Crystal; System; Method; Remark; log10 of the net turnover frequency in s⁻¹ at 150 °C, neglecting competing reactions; log10 of the net turnover frequency in s⁻¹ at 250 °C, neglecting competing reactions; log10 of the net turnover frequency in s⁻¹ at 350 °C, neglecting competing reactions; log10 of the net turnover frequency in s⁻¹ at 450 °C, neglecting competing reactions
methylated a-SiO2 slab modeling SiOCH, bearing 2.8 Si-CH3 groups and 1.4 OH groups per nm²; reaction O-H* + SiH3Me → O-SiH2Me* + H2 (SiH3Me = methylsilane), 10 Pa gas pressure, 1.45 nm² cell; transition-state theory on optB88-vdW//r2SCAN+rVV10; "r2SCAN+rVV10 missed its lab check on sticking probabilities; one patch of a glass that a learned potential made; the slab may have a lower form"; -12.4; -9.9; -8.2; -7.0